Simulation summary

Q: What does PBE force theorem, mean field give for MnNi₆CuH₂ in Fm3̄m, no. 225 (transition: Curie)?
A: The Curie temperature T_C in the mean-field approximation (force theorem) is 333 K.

Q: What does PBE force theorem, mean field give for Fe₃Co₄Ga in Im3̄m, no. 229 (transition: Curie)?
A: The Curie temperature T_C in the mean-field approximation (force theorem) is 1833 K.